Computed values

When the decomposition (CH3)2NNH2* → N(CH3)2* + NH2* at 1.9 (EtCp) nm⁻² precoverage on Rh(111) (1.57 nm² cell) is calculated with harmonic transition-state theory on rev-vdW-DF2 (remark: this method missed its lab check on clean surfaces' barriers; may be too fast, as any rise to the separated fragments isn't counted), the log10 of the forward rate coefficient in s⁻¹ at 200 °C is 10.7, the log10 of the forward rate coefficient in s⁻¹ at 300 °C is 11.1 and the log10 of the forward rate coefficient in s⁻¹ at 400 °C is 11.5.

We ran rev-vdW-DF2 on SiH3SiHSiH3 adsorbed on Si-terminated NbSi2(10-12) precovered with 9.1 Cl per nm² (1.53 nm² cell) (remark: this method missed its lab check on clean surfaces; the surface itself rearranges; the layer rearranges into a higher form than its reference, and a lower one may exist; the layer has a lower arrangement that the search missed; the search may have missed a lower arrangement of the layer; may include a further rebuilding of the surface) and found that its formation energy relative to SiH4(g) and H2(g) is 0.03 eV.

We ran ωB97M-V/SMD//B3LYP-D4 with no outer waters and a literature proton hydration energy on the dissociation of aqueous [La(H3SiO4)(H2O)7]²⁺ into [La(H3SiO4)(OH)(H2O)6]⁺ and H⁺ (ligand, in any protonation state: silicate) (remark: this method missed its lab check; the method's mean absolute error on like measurements is 4.1 log units) and found that its acid ionization constant (pK_a) at 25 °C is 9.7 and its standard reaction free energy ΔG° at 25 °C is 55.6 kJ mol⁻¹.

When the gas-phase reaction Nb(CH3)3Cl2 + HCOOH → Nb(HCOO)(CH3)3Cl + HCl is calculated with ωB97M-V//ωB97X-D3(BJ) (remark: this method missed its lab check on activation energies; the saddle lies below the separated products), the activation enthalpy at 298 K relative to the separated reactants on the singlet surface is 1.4 kJ mol⁻¹.

We ran DFT (LDA) on TiO2 in the rutile structure with Ti partially replaced by La and V (1 and 1, respectively, in 16 formula units) (lowest arrangement found, stress-free, space group P1, the ideal rutile cell's axes a ≤ b, single domain at 0 K and fixed strain) (remark: the same calculation in r2SCAN+rVV10 missed its lab check; the rutile cell is partly reconstructed; the rutile cell can't hold a distortion that may lower it; the cell is polar, so this may be a frozen ferroelectric's response; undoped rutile TiO2 comes out much too soft) and found that its c-axis relative permittivity between −1 and +1 MV/cm is 234, its induced dipole moment per unit volume at 1 MV/cm along +c or −c, whichever is dielectrically stiffer is 18.28 μC/cm², its energy-storage density W at E = 1 MV/cm (E ∥ c, stiffer polarity) is 8.81 J/cm³, its induced polarization P_ind at E = 1 MV/cm (along c, softer polarity) is 22.95 μC/cm² and its U_stored (E = 1 MV/cm, E ∥ c, softer polarity) is 11.82 J/cm³.

When double-layer WGe2N4 with no interlayer rotation and AbBcBbA BcCaCcB stacking order (sites lettered from the bottom, anions in capitals) is calculated with r2SCAN+rVV10 (remark: not checked against measurements), the valence band maximum with respect to the top-side vacuum level, at 0.06 of the Γ→K distance is -5.189 eV, the layer-resolved VBM weight (layer 1, numbered bottom to top) is 77 %, the layer-resolved VBM weight (layer 2, numbered bottom to top) is 23 %, the E_CBM(K) − E_vac (top side) is -3.946 eV, the layer 1 character of the conduction-band minimum (bottom layer = 1) is 0.00 % and the layer 2 character of the conduction-band minimum (bottom layer = 1) is 100 %.

When the reaction O-H* + O-SiCl3* → (O)2SiCl2* + HCl (later ligand exchange; following O-H* + SiCl4 → O-SiCl3* + HCl; the grafted Si is bonded to one O of the surface) on α-cristobalite SiO2(101) with 4.9 Q3 silanols (single Si-OH) per nm² (1.63 nm² cell) is calculated with transition-state theory on r2SCAN+rVV10 (remark: this method missed its lab check on barriers), the log k (base 10, s⁻¹), 100 °C is -6.7, the log k (base 10, s⁻¹), 200 °C is -2.8, the log k (base 10, s⁻¹), 300 °C is -0.3 and the log k (base 10, s⁻¹), 400 °C is 1.4.

We ran DFT-PBEsol on B diffusion along the Cu(111)/Ru(0001) coincidence interface (matched at 13:12 surface cells, rotated by 16.1°, Ru strained by -2.7% and -2.7%) (remark: the same calculation in r2SCAN missed its lab check; an idealized interface) and found that its segregation energy from the Cu lattice interior, most stable bulk site as reference (negative = stable segregation) is -1.62 eV.

When the band of the Si-N stretch of NH2 bonded to Si (mixed with the motion of the slab's own bonds; 7 modes per cell) at the reacting site before the step N-H* + MoF6 → N-MoF5* + HF on β-Si3N4(0001) with 6.0 NH2/nm² and 6.0 NH/nm² (1.5 nm² cell) is calculated with r2SCAN+rVV10 (remark: such values missed their lab check in r2SCAN+rVV10; other bonds also changed, which the equation doesn't show), the intensity-weighted ⟨ν̃_harm⟩ is 835 cm-1 and the harmonic frequency ω of the deuterated analog (D for H) is 790 cm-1.

We ran DFT-r2SCAN on a substitutional N impurity at the O site complexed with a substitutional Si impurity at the Al site (NO–SiAl) in rhombohedral AlLaO3 (charge +1, C1 symmetry) and found that its interatomic distance d_Si–O from the defect Si, averaged over 5 adjacent O atoms is 1.818 Å, its N-Si bond distance at the defect site is 1.835 Å and its net spin magnetic moment is 1 Bohr magnetons.

When an O vacancy holding one H (charge 0; with one electron trapped on metals) in amorphous ternary oxide containing gallium and zinc in a mole ratio of 2 to 1 is calculated with DFT-r2SCAN (remark: not checked against measurements; a learned potential made the glass; such forms are almost never the stable ones; some sites may ionize in a larger cell; some sites aren't minima in HSE06), the standard deviation of the full EPR spectrum due to In, Ga and H hyperfine coupling, averaged over 26 sites is 102.2 mT, the rms width of the whole ESR spectrum from In, Ga and H hyperfine splittings (smallest of 26 sites) is 42.4 mT, the total In, Ga and H hyperfine broadening of the ESR signal (1σ), highest of 26 sites is 162.3 mT and the standard deviation (1σ) across 26 sites of the overall rms ESR linewidth from In, Ga and H hyperfine coupling is 33.3 mT.

We ran DFT-HSE06 on Ag_Mo in free-standing monolayer 2H-MoTe2 (remark: the spin is unsure; such sites, shapes and spins missed their lab check) and found that its total magnetic moment (spin only) in charge state +1 is 4 Bohr magnetons and its total magnetic moment (spin only) in charge state 0 is 5 Bohr magnetons.

When Ga_Si at the C-core 90° Shockley partial in the basal plane of SiC in P63mc (4H polytype, Burgers vector 1/3⟨1-100⟩, line along ⟨11-20⟩, glide plane (0001), core structure: glide set, with the single-period reconstruction, one defect per 12.3 Å of line) is calculated with dielectric-dependent r2SCAN hybrid on r2SCAN geometries (remark: the same calculation in r2SCAN missed its lab check in Si), the E_b to the dislocation (q = -1, E_b > 0 attractive) is 0.51 eV.

We ran r2SCAN-D4//ωB97X-D3(BJ) on the gas-phase ligand exchange Nb((CH3)3CN)(N(CH3)2)3 + SiH(CH3)3 → NbH((CH3)3CN)(N(CH3)2)2 + Si(CH3)3(N(CH3)2) (remark: not checked against measurements) and found that its heat of reaction ΔH at 298 K is 36.9 kJ mol⁻¹.

When the reaction Al(CH3CH(CH2)CH3)3* → Al(CH3CH(CH2)CH3)2* + CH3CH(CH2)CH3* on Al/Sc-terminated Al3Sc(111) precovered with 2.0 acac per nm² (2.03 nm² cell, acac: acetylacetonate) is calculated with harmonic transition-state theory on r2SCAN+rVV10//rev-vdW-DF2 (remark: the same calculation in rev-vdW-DF2 missed its lab check on clean surfaces' barriers; the layer rearranges into a higher form than its reference, and a lower one may exist; may be too fast, as any rise to the separated fragments isn't counted), the log10 of the forward rate coefficient in s⁻¹ at 200 °C is 8.9, the log10 of the forward rate coefficient in s⁻¹ at 300 °C is 9.6, the log10 of the forward rate coefficient in s⁻¹ at 400 °C is 10.2 and the common logarithm of the reaction probability per surface collision from the gas phase at 300 °C, layer blocking not included is -2.4.

We ran DFT-r2SCAN on the defect pair of silicon and off-center chlorine, each replacing one ruthenium atom, in hexagonal elemental ruthenium in No. 194 (96-site supercell, pair separation 3.61 Å, lattice-site separation 3.79 Å, 2 common host neighbors, Cl coordinated by 3 Ru) (remark: this method missed its lab check on indium's pairs in Cu and Ag; may include binding to the vacancy beside Cl; the interaction reaches far, so further shells and periodic images may matter) and found that its binding energy of the complex (positive if association is favoured) is -0.079 eV.